Calculated properties

At the harmonic transition-state theory on RPBE//rev-vdW-DF2 level, the reaction Ru(CH2CHCH2)2(cod)* → Ru(CH2CHCH2)(CH2CCH2)(cod)* + H* on Ru(0001) (cod: 1,5-cyclooctadiene) (remark: it probably has a faster way to split; the reactant is unbound in this method, so this means little) shows a lg(k<sub>fwd</sub>/s⁻¹) at 200 °C of 3.8, a lg(k<sub>fwd</sub>/s⁻¹) at 300 °C of 5.4 and a lg(k<sub>fwd</sub>/s⁻¹) at 400 °C of 6.5.
According to harmonic transition-state theory on optB88-vdW//rev-vdW-DF2, the reaction of adsorbed Zn(C<sub>2</sub>H<sub>5</sub>) with adsorbed MoO<sub>2</sub>I<sub>2</sub> to form adsorbed Zn(C<sub>2</sub>H<sub>5</sub>)I and MoO<sub>2</sub>I on Mo(110) (remark: the same calculation in rev-vdW-DF2 missed its lab check on barriers; close to its periodic image, so may depend on the cell's size; no saddle, and the path may rise further; a reactant or product has no intact minimum) has a lg(k<sub>f</sub>/s⁻¹) at 200 °C, site-normalised, unit coverages of 5.5, a lg(k<sub>f</sub>/s⁻¹) at 300 °C, site-normalised, unit coverages of 6.7 and a lg(k<sub>f</sub>/s⁻¹) at 400 °C, site-normalised, unit coverages of 7.4.
According to harmonic transition-state theory on rev-vdW-DF2, *SiCl<sub>2</sub>OCH<sub>3</sub> → *SiClOCH<sub>3</sub> + *Cl on NbSi<sub>2</sub>(10-12) (Si-terminated) (remark: this method missed its lab check on barriers; the surface itself rearranges) has a lg(k<sub>fwd</sub>/s⁻¹) at 200 °C of 7.4, a lg(k<sub>fwd</sub>/s⁻¹) at 300 °C of 8.2, a lg(k<sub>fwd</sub>/s⁻¹) at 400 °C of 8.7 and a common logarithm of the rate constant of the back reaction in s⁻¹ per site, at 300 °C and unit coverages of 7.2.
At the harmonic transition-state theory on rev-vdW-DF2 level, the surface step SiHOC(CF<sub>3</sub>)(CHC(CF<sub>3</sub>)(O))* → SiOC(CF<sub>3</sub>)(CHC(CF<sub>3</sub>)(O))* + H* on the Ir(211) surface (remark: this method missed its lab check on barriers; the saddle has no imaginary mode on a rigid slab; the saddle is mainly another motion than the bond's breaking) shows a lg(k<sub>fwd</sub>/s⁻¹) at 200 °C of 12.4, a lg(k<sub>fwd</sub>/s⁻¹) at 300 °C of 12.4, a lg(k<sub>fwd</sub>/s⁻¹) at 400 °C of 12.4 and a common logarithm of the rate constant of the back reaction in s⁻¹ per site, at 300 °C and unit coverages of 2.6.
At the harmonic transition-state theory on optB88-vdW//rev-vdW-DF2 level, the reaction SiClF3* → SiF3* + Cl* on Si-terminated Mo3Si(110) (remark: the same calculation in rev-vdW-DF2 missed its lab check on barriers) shows a lg(k<sub>fwd</sub>/s⁻¹) at 200 °C of 7.9, a lg(k<sub>fwd</sub>/s⁻¹) at 300 °C of 8.6, a lg(k<sub>fwd</sub>/s⁻¹) at 400 °C of 9.0, a common logarithm of the rate constant of the back reaction in s⁻¹ per site, at 300 °C and unit coverages of 2.4 and a log10 of the reactive sticking coefficient at 300 °C of -4.2.
At the harmonic transition-state theory on RPBE//rev-vdW-DF2 level, CH<sub>3</sub>C(CH<sub>2</sub>)CH<sub>3</sub>* → CH<sub>3</sub>C(CH)CH<sub>3</sub>* + H* on Rh(111) shows a lg(k<sub>fwd</sub>/s⁻¹) at 200 °C of 9.4, a lg(k<sub>fwd</sub>/s⁻¹) at 300 °C of 10.0, a lg(k<sub>fwd</sub>/s⁻¹) at 400 °C of 10.4, a common logarithm of the rate constant of the back reaction in s⁻¹ per site, at 300 °C and unit coverages of 8.1 and a log10 of the reactive sticking coefficient at 300 °C of -7.6.
At the harmonic transition-state theory on optB88-vdW//rev-vdW-DF2 level, scission of surface-bound AlH(CH<sub>2</sub>CHCH<sub>2</sub>) into surface-bound AlH and CH<sub>2</sub>CHCH<sub>2</sub> on the Al/Ir termination of IrAl(110) (remark: the same calculation in rev-vdW-DF2 missed its lab check on barriers) shows a lg(k<sub>fwd</sub>/s⁻¹) at 200 °C of 7.8, a lg(k<sub>fwd</sub>/s⁻¹) at 300 °C of 8.7, a lg(k<sub>fwd</sub>/s⁻¹) at 400 °C of 9.3 and a common logarithm of the rate constant of the back reaction in s⁻¹ per site, at 300 °C and unit coverages of 6.1.
At the harmonic transition-state theory on rev-vdW-DF2 level, the reaction Mo(C6H6)* → Mo(cyclo[CCHCHCHCHCH])* + H* on Si-terminated tetragonal MoSi2(112) precovered with 9.7 Si per nm² (1.24 nm² cell) (remark: this method missed its lab check on clean surfaces' barriers; the surface itself rearranges; the layer rearranges into a lower form than its reference; the layer has a lower arrangement that the search missed; the barrier may be far too high, as the path may not begin at the reactant's lowest pose; counts from the reactant's rearranged layer; the top may be too high, as its layer is in a higher form than the reactant's; the barrier may be too low, as DFT didn't follow the whole path) shows a lg(k<sub>fwd</sub>/s⁻¹) at 200 °C of -8.6, a lg(k<sub>fwd</sub>/s⁻¹) at 300 °C of -4.5, a lg(k<sub>fwd</sub>/s⁻¹) at 400 °C of -1.7 and a common logarithm of the rate constant of the back reaction in s⁻¹ per site, at 300 °C and unit coverages of -3.4.
According to harmonic transition-state theory on RPBE//rev-vdW-DF2, CH<sub>2</sub>NH* → CHNH* + H* on Cu(111) has a lg(k<sub>fwd</sub>/s⁻¹) at 200 °C of -0.9, a lg(k<sub>fwd</sub>/s⁻¹) at 300 °C of 1.3, a lg(k<sub>fwd</sub>/s⁻¹) at 400 °C of 2.9, a common logarithm of the rate constant of the back reaction in s⁻¹ per site, at 300 °C and unit coverages of 7.4 and a log10 of the reactive sticking coefficient at 300 °C of -13.7.
According to harmonic transition-state theory on optB88-vdW//rev-vdW-DF2, the elementary step CCHCHCHCCHC* + * → CCHCHCHC* + CHC* on Ni(111) (remark: the same calculation in rev-vdW-DF2 missed its lab check on barriers) has a lg(k<sub>fwd</sub>/s⁻¹) at 200 °C of 5.1, a lg(k<sub>fwd</sub>/s⁻¹) at 300 °C of 6.7, a lg(k<sub>fwd</sub>/s⁻¹) at 400 °C of 7.7 and a common logarithm of the rate constant of the back reaction in s⁻¹ per site, at 300 °C and unit coverages of 2.7.
According to harmonic transition-state theory on rev-vdW-DF2, the reaction CH3CH* → CH3* + CH* on Si-terminated C49-TiSi2(021) (axes a < c < b) (remark: this method missed its lab check on barriers) has a lg(k<sub>fwd</sub>/s⁻¹) at 200 °C of -4.5, a lg(k<sub>fwd</sub>/s⁻¹) at 300 °C of -1.3, a lg(k<sub>fwd</sub>/s⁻¹) at 400 °C of 0.9 and a common logarithm of the rate constant of the back reaction in s⁻¹ per site, at 300 °C and unit coverages of -9.5.
According to harmonic transition-state theory on rev-vdW-DF2, *(CH<sub>3</sub>)<sub>3</sub>CN → *CH<sub>3</sub>C(CH<sub>2</sub>)(CH<sub>3</sub>)N + *H on Al<sub>3</sub>Ta(110) (Al-terminated) (remark: this method missed its lab check on barriers) has a lg(k<sub>fwd</sub>/s⁻¹) at 200 °C of -5.8, a lg(k<sub>fwd</sub>/s⁻¹) at 300 °C of -2.6, a lg(k<sub>fwd</sub>/s⁻¹) at 400 °C of -0.4 and a common logarithm of the rate constant of the back reaction in s⁻¹ per site, at 300 °C and unit coverages of 4.5.